Simulation summary

When InGa₃N₂As₂ (Pm) is calculated with r2SCAN-L, the DOS within ~0.2 eV of E_F is 0.075 states/eV per atom.

When Ta₃Ag intermetallic (Cmmm) (at 8 GPa) is calculated with PET-OMat-S (machine-learned potential), the mean atomic volume is 17.3 Å³/atom.

We ran DFT-PBEsol on CdMgSTe (I-4m2) (at 2 GPa) and found that its DOS within ~0.2 eV of E_F is 0.109 states/eV per atom.

We ran DFT (LDA) on Rh2CuAl (P2/m) (remark: doubtful: it includes the strain energy of another functional's geometry) and found that its E_form is -0.38 eV per atom.

We ran SOGGA on Rh₄Co₅ intermetallic (I4/mmm) and found that its mean atomic volume is 11.8 Å³/atom.

When HfFePd₆ intermetallic (P4/mmm) ((001)-plane biaxial strain: -1.6%) is calculated with DFT-PBEsol, the out-of-plane strain ε_⊥ for the (001) orientation is 1.875 %.

When WGaP (tungsten gallium phosphide) (C2) ((001)-plane biaxial strain: +3%) is calculated with DFT-PBEsol (remark: doubtful: it relaxed to a cell whose proportions differ from the given one's by over 8%), the mean atomic volume is 14.5 Å³/atom.

We ran DFT-PBEsol on a nanosheet of PdNb₂Se₆ (palladium niobium selenide) and found that its electron work function is 5.21 eV.

We ran DFT (r2SCAN) on MgCdHg₂Te₄ (magnesium cadmium mercury telluride) (I4̄2m) (remark: without LO-TO splitting) and found that its highest Γ-point phonon frequency is 244 cm-1.

When CoRh intermetallic (P3̄m1) is calculated with PBEsol+DMFT, the largest screened d-shell local moment in the paramagnetic phase is 0.985 Bohr magnetons, the largest instantaneous d-shell magnetic moment is 1.722 Bohr magnetons and the mass enhancement factor is 2.263.

We ran PET-MAD-S 1.6 (machine-learned potential) on AlBi₂S₄I (C2/m) ((001)-plane biaxial strain: +1%) and found that its mean atomic volume is 26.4 Å³/atom.

When Rh4NiCu (P3m1) (-0.8% uniaxial strain along [0001]) is calculated with DFT (r2SCAN), the magnetization M is 0.66 μB per atom.

When Co4In3Sn3 (P2/c) is calculated with DFT-PBEsol, the calculated band gap is 0.00 eV.

When Ag₃Pd₃CaSr₂Ba₃ (C2) ((100)-plane biaxial strain: -1%) is calculated with hybrid DFT (HSE06), the DOS within ~0.4 eV of E_F is 0.432 states/eV per atom, the elastic strain energy is 1.160 meV per atom and the average in-plane normal stress (+ tensile, − compressive) is -0.603 GPa.

When CoPdZrSi₂ (cobalt palladium zirconium silicide) (F222) (I4̄m2 configuration) is calculated with DFT-PBEsol, the mean atomic volume is 14.3 Å³/atom.

We ran DFT (r2SCAN) on Mo2GaC MAX phase (P63/mmc) and found that its E_form is -0.15 eV per atom.